First-principles data

When C40 vanadium disilicide(0001) surface (12.6 Å thick film) is calculated with PBEsol, the E_surf is 2.36 J m-2.
We ran LDA on Cu substituting for Au (9-fold site) in RbAu4In6 (P-6m2) (25% Cu) and found that its mean density of states in a window of roughly ±0.4 eV centred on EF is 0.344 states/eV per atom.